{"formula": "bare Mo(110)", "case": "reaction TaCl5 → TaCl4* + Cl* at a full inhibitor layer of (dimethylamino)trimethylsilane (bound by SiMe3(NMe2) → SiC5H14N* + ½ H2; 2.0 per nm²), 1.54 nm² cell", "xc": "r2SCAN+rVV10", "remark": "not checked against measurements; the inhibitors move aside, over an unknown barrier", "reaction energy to the adsorbed products, relative to the separated reactants [eV]": -4.27}
{"formula": "surface reaction CH2CHCHCH2O(ads) + O(ads) → CH2CHCCH2O(ads) + OH(ads) on Ru(10-11)", "xc": "optB88-vdW//rev-vdW-DF2", "remark": "not checked against measurements", "energy change of the surface reaction, each species adsorbed on its own [eV]": 0.12}
{"formula": "the reaction Cu(cod)* → Cu* + cod* on Cu(111)", "case": "cod: 1,5-cyclooctadiene", "xc": "rev-vdW-DF2", "remark": "this method puts whole depositions too far uphill", "energy change of the surface reaction, each species adsorbed on its own [eV]": 0.86}
{"formula": "surface decomposition of SiI3N(CH3)2* to SiI2N(CH3)2* + I* on the Si termination of Mo3Si(110)", "xc": "RPBE//rev-vdW-DF2", "remark": "not checked against measurements; an adsorbate has partly split", "energy change of the surface reaction, each species adsorbed on its own [eV]": -1.76}